DFT results

r²SCAN with HSE06's shift gives non-crystalline Hf$_{15.8}$Y$_{13.6}$La$_{5.5}$Al$_{1.8}$O$_{63.2}$ (remark: a learned potential made the glass) a theoretical Tauc gap of 5.47 eV and a refractive index n at λ = 633 nm of 2.031. r2SCAN meta-GGA gives non-crystalline B–Si–O–N (23.2 at.% B, 15.5 at.% Si, 52.1 at.% O and 9.2 at.% N) (remark: a learned potential made the glass) a total dielectric constant (electronic + ionic) of 4.01.